First-principles data

r2SCAN+rVV10 predicts that a free-standing Hf0.5Zr0.5O2 slab (parent phase: non-polar orthorhombic Pbcn, orientation: (001), cation layers: 2) (indexed with a = 5.0 Å, b = 5.7 Å, c = 5.2 Å, alternating Hf/Zr layers, no adsorbates) (remark: not checked against measurements; the film left that phase as it relaxed, and what it became depends on the search) has an effective coordination number in cation layer 1 (counted from the surface, mean of both faces) of 4.9.